First-principles data

BiC₂P₃Y₈ (space group Amm2) by PET-OMat-S (machine-learned potential) (remark: without LO-TO splitting) => highest phonon wavenumber at q = 0 (without LO–TO splitting) 567 1/cm
AsF₅Fr₂O (space group I4mm) by MVS => computed min. direct gap 4.664 eV
Fe8Pt6CoPd (space group P-1), at 20 GPa by DFT-r2SCAN => magnetic moment 1.82 μ_B/atom
B₃InN₄ (space group Amm2), +0.75% biaxial strain in the (010) plane by DFT-HSE06 => unit-cell parameter a 2.660 Å, length of lattice vector b 7.024 Å, lattice parameter c 8.378 Å, mass density 4.313 g/cc, mean nearest-neighbour distance 1.533 Å, minimum distance from N to its nearest neighbors 1.330 Å
WCr4 (space group I4/m) by BEEF-vdW => D(E) averaged from about 0.2 eV below to about 0.2 eV above E_F 0.708 states/eV per atom
Ag₈CuSn₃ (space group P3m1), at 1 GPa by OFR2 (remark: doubtful) => D(E) averaged from about 0.4 eV below to about 0.4 eV above E_F 0.357 states/eV per atom
S₈Sn₂TaZr (space group P2/m) by DFT (LDA) (remark: doubtful: it includes the strain energy of another functional's geometry) => formation enthalpy -1.07 eV/atom
HfZr2PdNi3P4 (space group Pm) by DFT-r2SCAN => atomic volume 15.1 Å³ per atom
Co₃Ge₄Pt (space group C2/m) by SevenNet-0 (machine-learned potential) => atomic volume 14.0 Å³ per atom
delafossite CuGaO2 (space group R-3m), +0.75% uniaxial strain along [11-20] by DFT-HSE06 (remark: doubtful) => direction-averaged hole mass m_h (harmonic mean) 2.175 m_e
MnRh₅ (space group Cmmm) by LAK (remark: doubtful) => D(E) averaged from about 0.2 eV below to about 0.2 eV above E_F 1.008 states/eV per atom, spin polarization around the Fermi energy 24.96 %, maximum site-projected spin moment 3.818 μB
Sr2YO3F (space group P4/nmm) by DFT-r2SCAN => electron band mass 0.45 m_e